a mean-field microkinetic model on optB88-vdW//rev-vdW-DF2 (worse than guessing on published processes) gives ScCl3/SiHCl3/H2 thermal ALD of ScSi on Sc/Si-terminated ScSi(010), cell axes ordered c < a < b (doses: 10 Pa for 2 s then 100 Pa for 10 s then 100 Pa for 10 s, with 5 s purges) (remark: this model missed its lab check; the model has no silicide that is richer in Si; some by-products' volatility is assumed; saturation is unsure, as dense layers rebuild the surface; no growth of ScSi, with solid ScCl3 favoured; that may be false, as this functional puts deposition too far uphill) a net Sc growth per cycle (100 °C) of 0.00 atoms/nm².